hexagonal niobium disilicide (space group P6222), Ca_Si by optB86b-vdW on r2SCAN geometries (remark: not checked against measurements) => solution energy of Ca relative to bulk Ca and bulk Si 3.01 eV
orthorhombic titanium monosilicide (space group Pnma), Cr_Si by r2SCAN (remark: not checked against measurements) => solution energy of Cr relative to bulk Cr and bulk Si 2.73 eV
cubic platinum dialuminide (space group Fm-3m), Co_Al, rich limits from the elemental reference phases or the onset of spontaneous vacancy formation, neglecting secondary compound phases by optB86b-vdW on r2SCAN geometries (remark: not checked against measurements) => dissolution energy of Co from bulk Co (Pt-rich) 0.47 eV, dissolution energy of Co from bulk Co (Al-rich) 1.79 eV
cubic trimolybdenum silicide (space group Pm-3n), vanadium at the molybdenum position by RPBE on r2SCAN geometries (remark: not checked against measurements) => solution energy of V relative to bulk V and bulk Mo -0.51 eV